r2SCAN+SOC gives the (101) surface of Ba3Mg2Zn (space group P4/mmm) (11.7 Å film) a density of states within about 0.2 eV of the Fermi energy of 1.016 states/eV per atom.

DFT-HSE06 predicts that ordered LaCr<sub>2</sub>Si<sub>0.5</sub>Ge<sub>1.5</sub>C (space group I4mm) (remark: doubtful: it includes the strain energy of another functional's geometry) has a formation energy from the elements of -0.2 eV atom⁻¹.

DFT-HSE06 gives a film, in (001) orientation, of Nb<sub>2</sub>W (≈10 Å thick, Nb → Ta substitution at the outermost Nb sites) a work function φ of 4.1 eV.

DFT-r2SCAN gives the Va<sub>Mg</sub><sup>0</sup> defect (site 1 of 3) in Mg<sub>5</sub>Ag<sub>6</sub>Al (space group C2/m) (cell size N<sub>atoms</sub> = 24) a density of states within about 0.4 eV of the Fermi energy of 0.259 states/eV per atom.

N12 predicts that the LaInOSe<sub>2</sub>(101) surface (space group P4/nmm) (film 7.8 angstroms in thickness) (remark: doubtful: it includes the strain energy of another functional's geometry) has a surface energy σ of 0.3 J/m^2.

r2SCAN+rVV10 gives the Va<sub>Zr</sub><sup>0</sup> defect (next to 2 Ni and 10 Si) in Zr<sub>2</sub>NiSi<sub>3</sub> (space group Fmmm) (vs. pure elements, 24 atoms/cell) an E<sub>form</sub> of 4.1 eV.

HISS predicts that the Zn<sub>Br</sub><sup>0</sup> defect in a sheet of ZnBr<sub>2</sub> (cell size N<sub>atoms</sub> = 36) has a computed maximum bandgap in the neighbourhood of the Fermi energy of 1.789 eV, a computed energy gap between occupied and unoccupied states of 1.611 eV, a net μ<sub>spin</sub> per cell of 1 Bohr magnetons and a maximum spin magnetic moment on a single atom of 0.131 Bohr magnetons.

DFT-PBEsol predicts that MnFe<sub>3</sub>Co<sub>3</sub>Pt (space group P4mm) (remark: not the ground state) has a density of states within about 0.4 eV of the Fermi energy of 1.295 states/eV per atom, a spin polarization near the Fermi level of -2.58 % and a maximum spin magnetic moment on a single atom of 2.931 Bohr magnetons.